formula	symmetry	system	functional	remark	result
amorphous HfO2 surface at a coverage of 6.7 OH per nm²	-	Cl atom (in Cl3Hf; bonded to Hf, and to Hf of the surface) of the adsorbed product of the step O-H* + HfCl4 → O-HfCl3* + HCl, surface coverage 0.84 nm⁻²	r2SCAN on r2SCAN+rVV10 geometries	one small patch, and a learned potential made the glass; the product may have lower forms	net Bader charge of the chlorine atom in the ground state -0.68 e; final-state Bader charge of Cl, including the core-hole charge 0.05 e; adsorbate Bader electron gain in the core-hole state (overstates charge transfer) 0.17
pristine copper (111) substrate	-	Cl atom (bonded to 3 Cu of the surface) of the adsorbed product of the step SiH2Cl2 → SiH2Cl* + Cl*, surface coverage 1.14 nm⁻²	r2SCAN on r2SCAN+rVV10 geometries	the product may have lower forms	net Bader charge of the chlorine atom in the ground state -0.54 e; final-state Bader charge of Cl, including the core-hole charge -0.03 e; adsorbate Bader electron gain in the core-hole state (overstates charge transfer) 0.55
pristine ruthenium (0001) substrate	-	Cl atom (in ClGe; bonded to Ge) of reacted GeCl4 (split into ClGe (on Ru) and 3 × Cl (on Ru)), surface coverage 0.99 nm⁻²	r2SCAN on r2SCAN+rVV10 geometries	other products may be lower	net Bader charge of the chlorine atom in the ground state -0.50 e
amorphous Al2O3 surface with F at an areal density of 7.2 atoms/nm²	-	Cl atom (bonded to Ti, and to Al of the surface; Cl-Ti 2.37 Å, Cl-surface Al 2.51 Å) of intact adsorbed TiCl4, surface coverage 0.90 nm⁻²	r2SCAN on r2SCAN+rVV10 geometries	one small patch, and a learned potential made the glass; the surface is metastable, as it has a lower form; partly dissociated, with a bond stretched by over 18%; a bond of the surface opens	net Bader charge of the chlorine atom in the ground state -0.67 e; final-state Bader charge of Cl, including the core-hole charge 0.02 e; adsorbate Bader electron gain in the core-hole state (overstates charge transfer) 0.16
amorphous SiO2 surface at a coverage of 4.1 OH per nm²	-	Cl atom (in ClZr; bonded to Zr) of the adsorbed product of the step O-H* + (O)2ZrCl2* → (O)3ZrCl* + HCl (earlier: ZrCl4 binds at O-H and loses Cl as HCl, then the grafted group loses Cl as HCl to another O-H), surface coverage 0.69 nm⁻²	r2SCAN on r2SCAN+rVV10 geometries	one small patch, and a learned potential made the glass; the surface is metastable, as it has a lower form; the product may have lower forms	net Bader charge of the chlorine atom in the ground state -0.63 e; final-state Bader charge of Cl, including the core-hole charge 0.11 e; adsorbate Bader electron gain in the core-hole state (overstates charge transfer) 0.27
CoSi2(111) (bare, Si-Co-Si termination)	-	Cl atom (bonded to Si and Co of the surface) of reacted GeCl4 (split into Cl3Ge (on Co and Si) and Cl (on Co and Si)), surface coverage 0.91 nm⁻²	r2SCAN on r2SCAN+rVV10 geometries	other products may be lower	net Bader charge of the chlorine atom in the ground state -0.66 e; final-state Bader charge of Cl, including the core-hole charge -0.08 e; adsorbate Bader electron gain in the core-hole state (overstates charge transfer) 0.49
2H-WSe2	P63/mmc	Cl on Se's site next to P on Se's site, 2H polytype, at the measured lattice, charge 0, atom: Cl with 3 W at 2.47 Å, part of the defect	r2SCAN	-	net Bader charge on Cl in the ground state -0.56 e
bare (001) surface of C54-TiSi2	-	Cl atom (bonded to Si, and to Ti of the surface; Cl-Si 2.45 Å, Cl-surface Ti 2.42 Å; one of 2 alike) of intact adsorbed Si2Cl6, surface coverage 0.64 nm⁻²	r2SCAN on r2SCAN+rVV10 geometries	the thin slab distorts; the surface is metastable, as it has a lower form; partly dissociated, with a bond stretched by over 18%; at best metastable, as a reacted form is lower; a bond of the surface opens	net Bader charge of the chlorine atom in the ground state -0.68 e; final-state Bader charge of Cl, including the core-hole charge -0.07 e; adsorbate Bader electron gain in the core-hole state (overstates charge transfer) 0.59; range (max − min) of Cl 2p3/2 shifts over like atoms in the initial-state approximation 0.10 eV
bare Si(100) slab with p(2×2) dimer buckling	-	Cl atom (in CH3Cl2Si; bonded to Si; one of 2 alike) of reacted SiMeCl3 (split into CH3Cl2Si (on Si) and Cl (on Si)), surface coverage 0.85 nm⁻²	r2SCAN on r2SCAN+rVV10 geometries	other products may be lower	net Bader charge of the chlorine atom in the ground state -0.75 e; final-state Bader charge of Cl, including the core-hole charge 0.00 e; adsorbate Bader electron gain in the core-hole state (overstates charge transfer) 0.40; range (max − min) of Cl 2p3/2 shifts over like atoms in the initial-state approximation 0.05 eV
(111) surface of iridium with 25% of its fcc hollows occupied by oxygen in a 2×2 superstructure	-	Cl atom (bonded to Si; one of 5 alike) of intact adsorbed Si2Cl6, surface coverage 0.98 nm⁻²	r2SCAN on r2SCAN+rVV10 geometries	at best metastable, as a reacted form is lower; a charge-transfer final state, so the main line may lie higher	final-state Bader charge of Cl, including the core-hole charge -0.05 e; adsorbate Bader electron gain in the core-hole state (overstates charge transfer) 0.50
amorphous InGaZnO4 with 6.9 OH per nm²	-	Cl atom (in Cl3Si; bonded to Si; one of 3 alike) of reacted SiCl4 (split into Cl3Si (on O) and Cl (on Ga)), coverage 0.86 per nm²	r2SCAN on r2SCAN+rVV10 geometries	one small patch, and a learned potential made the glass; the surface is metastable, as it has a lower form; other products may be lower	net Bader charge of the chlorine atom in the ground state -0.74 e; final-state Bader charge of Cl, including the core-hole charge 0.01 e; adsorbate Bader electron gain in the core-hole state (overstates charge transfer) 0.15; range (max − min) of Cl 2p3/2 shifts over like atoms in the initial-state approximation 0.21 eV
pristine rhodium (111) substrate	-	Cl atom (bonded to Nb, and to Rh of the surface; one of 2 alike) of intact adsorbed NbCl5, surface coverage 1.01 nm⁻²	r2SCAN on r2SCAN+rVV10 geometries	at best metastable, as a reacted form is lower	net Bader charge of the chlorine atom in the ground state -0.48 e; final-state Bader charge of Cl, including the core-hole charge -0.01 e; adsorbate Bader electron gain in the core-hole state (overstates charge transfer) 0.73
ScAl	Pm-3m, No. 221	Cl_i center, Cl at its preferred site, with 2 Al and 4 Sc in its coordination shell	r2SCAN	-	partial charge on chlorine from Bader analysis -1.39 e; QTAIM atomic basin volume of Cl 19.4 Å3
H/4H-SiC(0001) (1 ML, atop Si)	-	Cl atom (in ClMoO2; bonded to Mo) of the adsorbed product of the step Si-H* + MoO2Cl2 → Si-MoO2Cl* + HCl, surface coverage 1.02 nm⁻²	r2SCAN on r2SCAN+rVV10 geometries	the product may have lower forms	net Bader charge of the chlorine atom in the ground state -0.50 e; final-state Bader charge of Cl, including the core-hole charge 0.12 e; adsorbate Bader electron gain in the core-hole state (overstates charge transfer) 0.35
pristine aluminum (111) substrate	-	Cl atom (in Cl3Hf; bonded to Hf; one of 3 alike) of the adsorbed product of the step HfCl4 → HfCl3* + Cl*, surface coverage 0.91 nm⁻²	r2SCAN on r2SCAN+rVV10 geometries	the product may have lower forms	net Bader charge of the chlorine atom in the ground state -0.62 e; final-state Bader charge of Cl, including the core-hole charge 0.02 e; adsorbate Bader electron gain in the core-hole state (overstates charge transfer) 0.69; range (max − min) of Cl 2p3/2 shifts over like atoms in the initial-state approximation 0.05 eV
β-Si3N4(0001) with 6.0 NH2 and 6.0 NH per nm²	-	Cl atom (in Cl2Si; bonded to Si; one of 2 alike) of reacted SiCl2 (turned into Cl2H2NSi (with NH2 from the slab, on Si)), coverage 0.67 per nm²	r2SCAN on r2SCAN+rVV10 geometries	other products may be lower	net Bader charge of the chlorine atom in the ground state -0.77 e; final-state Bader charge of Cl, including the core-hole charge -0.03 e; adsorbate Bader electron gain in the core-hole state (overstates charge transfer) 0.34
GaAs(110) (clean surface)	-	Cl atom (bonded to Ga of the surface) of reacted HCl (split into Cl (on Ga) and H (on As)), surface coverage 0.74 nm⁻²	r2SCAN on r2SCAN+rVV10 geometries	other products may be lower	net Bader charge of the chlorine atom in the ground state -0.65 e; final-state Bader charge of Cl, including the core-hole charge 0.05 e; adsorbate Bader electron gain in the core-hole state (overstates charge transfer) 0.31
pristine molybdenum (110) substrate	-	Cl atom (bonded to Hf, and to 2 Mo of the surface) of intact adsorbed HfCl4, surface coverage 0.89 nm⁻²	r2SCAN on r2SCAN+rVV10 geometries	-	net Bader charge of the chlorine atom in the ground state -0.69 e; final-state Bader charge of Cl, including the core-hole charge -0.12 e; adsorbate Bader electron gain in the core-hole state (overstates charge transfer) 0.57
pristine tungsten (110) substrate	-	Cl atom (bonded to H, and to W of the surface) of intact adsorbed HCl, surface coverage 0.88 nm⁻²	r2SCAN on r2SCAN+rVV10 geometries	at best metastable, as a reacted form is lower	net Bader charge of the chlorine atom in the ground state -0.36 e; final-state Bader charge of Cl, including the core-hole charge 0.04 e; adsorbate Bader electron gain in the core-hole state (overstates charge transfer) 0.63
NiAl(110) (clean surface)	-	Cl atom (bonded to Al and Ni of the surface) of reacted PCl3 (split into P (on Al and Ni) and 3 × Cl (on Al and Ni)), surface coverage 1.08 nm⁻²	r2SCAN on r2SCAN+rVV10 geometries	other products may be lower	net Bader charge of the chlorine atom in the ground state -0.73 e; final-state Bader charge of Cl, including the core-hole charge -0.11 e; adsorbate Bader electron gain in the core-hole state (overstates charge transfer) 0.46
pristine cobalt (0001) substrate	-	Cl atom (in Cl2Si; bonded to Si) of reacted Si2Cl6 (split into Cl3Si2 (on Co) and 3 × Cl (on Co)), surface coverage 1.19 nm⁻²	r2SCAN on r2SCAN+rVV10 geometries	other products may be lower	net Bader charge of the chlorine atom in the ground state -0.73 e; final-state Bader charge of Cl, including the core-hole charge -0.06 e; adsorbate Bader electron gain in the core-hole state (overstates charge transfer) 0.89
clean Si0.5Ge0.5(100)-p(2×2) with buckled dimers	-	Cl atom (bonded to Si of the surface) of reacted MoO2Cl2 (split into ClMoO2 (on Ge and Si) and Cl (on Si)), surface coverage 0.82 nm⁻²	r2SCAN on r2SCAN+rVV10 geometries	one random arrangement of the alloy; other products may be lower	net Bader charge of the chlorine atom in the ground state -0.77 e; final-state Bader charge of Cl, including the core-hole charge -0.04 e; adsorbate Bader electron gain in the core-hole state (overstates charge transfer) 0.20
TiN(100) (clean surface)	-	Cl atom (bonded to Ti of the surface) of reacted HCl (split into Cl (on Ti) and H (on Ti)), surface coverage 0.86 nm⁻²	r2SCAN on r2SCAN+rVV10 geometries	other products may be lower	net Bader charge of the chlorine atom in the ground state -0.68 e; final-state Bader charge of Cl, including the core-hole charge -0.01 e; adsorbate Bader electron gain in the core-hole state (overstates charge transfer) 0.33
bare Pnma-NiSi(010) (shortest cell edge along b)	-	Cl atom (in Cl3Ta; bonded to Ta, and to Ni of the surface; one of 2 alike) of reacted TaCl5 (split into Cl3Ta (on Ni and Si) and 2 × Cl (on Si)), surface coverage 0.89 nm⁻²	r2SCAN on r2SCAN+rVV10 geometries	the thin slab distorts; the surface is metastable, as it has a lower form; other products may be lower	net Bader charge of the chlorine atom in the ground state -0.58 e; final-state Bader charge of Cl, including the core-hole charge -0.02 e; adsorbate Bader electron gain in the core-hole state (overstates charge transfer) 0.74; range (max − min) of Cl 2p3/2 shifts over like atoms in the initial-state approximation 0.30 eV
ZrO2(-111) (monoclinic, hydroxylated, bridging OH at 4.5 nm⁻²)	-	Cl atom (in C3H7Cl2Si; bonded to Si, and to Zr of the surface; Cl-Si 2.25 Å, Cl-surface Zr 2.73 Å) of reacted Si(nPr)Cl3 (split into C3H7Cl2Si (on O and Zr) and Cl (on Zr)), surface coverage 0.75 nm⁻²	r2SCAN on r2SCAN+rVV10 geometries	other products may be lower	net Bader charge of the chlorine atom in the ground state -0.74 e; final-state Bader charge of Cl, including the core-hole charge -0.02 e; adsorbate Bader electron gain in the core-hole state (overstates charge transfer) 0.17
Ni3Al	Pm-3m	Cl trapped at a vacancy of Al, Cl next to 12 Ni	r2SCAN	run without spin, though r2SCAN would give the crystal moments	partial charge on chlorine from Bader analysis -0.54 e; QTAIM atomic basin volume of Cl 13.7 Å3
AlN(10-10), with one OH on each top Al and one H on each top N	-	Cl atom (in Cl3Si; bonded to Si; one of 3 alike) of reacted SiCl4 (split into Cl3Si (on O) and Cl (with no bond to the surface)), coverage 1.08 per nm²	r2SCAN on r2SCAN+rVV10 geometries	the surface is metastable, as it has a lower form; other products may be lower	net Bader charge of the chlorine atom in the ground state -0.74 e; final-state Bader charge of Cl, including the core-hole charge 0.04 e; adsorbate Bader electron gain in the core-hole state (overstates charge transfer) 0.12; range (max − min) of Cl 2p3/2 shifts over like atoms in the initial-state approximation 0.17 eV
RuAl(110) (clean surface)	-	Cl atom (bonded to Al and 2 Ru of the surface; one of 2 alike) of reacted SiMe2Cl2 (split into C2H6Si (on Ru) and 2 × Cl (on Al and Ru)), surface coverage 1.00 nm⁻²	r2SCAN on r2SCAN+rVV10 geometries	other products may be lower	net Bader charge of the chlorine atom in the ground state -0.63 e; final-state Bader charge of Cl, including the core-hole charge -0.11 e; adsorbate Bader electron gain in the core-hole state (overstates charge transfer) 0.55